Calculations on a trigonal CuScHf₂N₄(0001) slab [#164] with r²SCAN yield an ionization potential of 4.59 eV.
With r²SCAN, we obtain for the (0001) surface of Dy2O3 [P-3m1] (remark: 4f levels left out) an ionization potential of 6.61 eV.
With r²SCAN, we obtain for the (001) surface of SnWO4 [P21/c] an ionization potential of 6.69 eV.
Calculations on a tetragonal KNdCl₄(1 0 1) slab [#123] with r2SCAN+rVV10 (remark: 4f levels left out) yield an ionization potential of 7.41 eV.
Calculations on a monoclinic Li₂LuYTe₄(3 1 1̄) slab [#10] with r2SCAN+rVV10 yield an ionization potential of 5.09 eV.
With r²SCAN, we obtain for a monoclinic BaThSiO₅(1 0 1̄) slab [#14] an ionization potential of 6.19 eV.
Calculations on a rhombohedral Mg₇Si₆PoF₄₂(123̄2) slab [#148] with r²SCAN yield an ionization potential of 6.75 eV.
With r2SCAN+rVV10, we obtain for a monoclinic CdBe₄Te₅(2 0 1̄) slab [#4] an ionization potential of 5.53 eV.
Calculations on a monoclinic GaAlSe₃(1 0 0) slab [#12] with r2SCAN+rVV10 yield an ionization potential of 6.22 eV.
With r²SCAN, we obtain for an orthorhombic NaSr₅Mn₆O₁₈(1 1 0) slab [#36] an ionization potential of 5.41 eV.
Calculations on the (100) surface of ZnIn2Se4 [I-4] with r2SCAN+rVV10 yield an ionization potential of 6.08 eV.
With r2SCAN+rVV10, we obtain for an orthorhombic Cs₂LiAlAs₂(0 1 0) slab [#64] an ionization potential of 1.39 eV.
Calculations on an α-Bi₂Sn₂O₇(0 1 0) slab [#9] with r²SCAN yield an ionization potential of 6.20 eV.
Calculations on a tetragonal ZnBeO₂(1 0 2) slab [#122] with r²SCAN yield an ionization potential of 6.64 eV.
With r²SCAN, we obtain for a monoclinic Sn₃Ge₅S₁₂(1 0 1̄) slab [#4] an ionization potential of 5.94 eV.
With r2SCAN+rVV10, we obtain for a monoclinic Ga₂Se₅(2 0 1̄) slab [#12] an ionization potential of 5.52 eV.
Calculations on an orthorhombic AlTaMoO₆(1 0 0) slab [#65] with r2SCAN+rVV10 yield an ionization potential of 5.49 eV.
With r²SCAN, we obtain for a pyrite-type MgO₂(1 0 0) slab an ionization potential of 5.93 eV.
Calculations on the (001) surface of NaNi2CoO6 [P2/m] (no spin) with r2SCAN+U+rVV10 yield an ionization potential of 6.44 eV.
Calculations on an orthorhombic ScAsO₃(0 0 1) slab [#62] with r²SCAN yield an ionization potential of 5.95 eV.
With r2SCAN+rVV10, we obtain for a monoclinic Tl₃CdICl₄(1 0 0) slab [#12] an ionization potential of 5.55 eV.
With r²SCAN, we obtain for a tetragonal Gd₂Si₂O₇(0 0 1) slab [#92] an ionization potential of 5.69 eV.
Calculations on an orthorhombic CaSc₂O₄(1 3 0) slab [#63] with r²SCAN yield an ionization potential of 4.88 eV.
Calculations on a rhombohedral La₂(O₂)₃(112̄0) slab [#167] with r²SCAN yield an ionization potential of 5.76 eV.